We ran a collision-limit estimate on ωB97M-V//PBE0-D3(BJ) on the gas-phase reaction PMe2(OtBu) → PMe2 + OtBu (remark: not checked against measurements) and found that its log10 of an upper bound on the high-pressure rate constant in s⁻¹ at 200 °C is -20.0, its log10 of an upper bound on the high-pressure rate constant in s⁻¹ at 300 °C is -13.0 and its log10 of an upper bound on the high-pressure rate constant in s⁻¹ at 400 °C is -8.2.

When the gas-phase reaction IrCl4 → IrCl3 + Cl is calculated with a collision-limit estimate on CCSD(T)//PBE0-D3(BJ) (remark: not checked against measurements; a ground state's spin is unsure; a large T1 diagnostic; the program warned about an electronic state), the log10 of an upper bound on the high-pressure rate constant in s⁻¹ at 200 °C is -8.4, the log10 of an upper bound on the high-pressure rate constant in s⁻¹ at 300 °C is -4.0 and the log10 of an upper bound on the high-pressure rate constant in s⁻¹ at 400 °C is -0.9.